Computed values

Task: estimate the r2SCAN+rVV10 result for AgZn2InTe4 in I-4.
Answer: ρ_calc 5.86 g/cc, energy relative to the most stable decomposition products 7 meV per atom and cohesive energy Ec 2.82 eV/atom